{"compound": "Ta3In", "space_group": "P4/mmm", "method": "HSE12", "DOS within ~0.2 eV of E_F [states/eV per atom]": 0.334, "Fermi velocity averaged over the Fermi surface [10⁵ m/s]": 6.242}
{"compound": "NaRb2TlF6", "space_group": "R-3, rhombohedral", "system": "(0001) in-plane biaxial strain of -2.25%", "method": "PET-OMAD-S (machine-learned potential)", "volume [Å^3/atom]": 16.9}
{"compound": "Na3Li3TePo2", "space_group": "Imm2, orthorhombic", "method": "r2SCAN+D3(BJ)-ATM", "electron effective mass m* [m_e]": 0.20}
{"compound": "KCd2InSe4", "space_group": "I-42m", "system": "+3% biaxial strain in the (001) plane, other dimensions held", "method": "HSE", "remark": "doubtful: it relaxed to a cell whose proportions differ from the given one's by over 8%", "lowest optical phonon frequency at Γ (imaginary shown as negative) [cm⁻¹]": 48.01}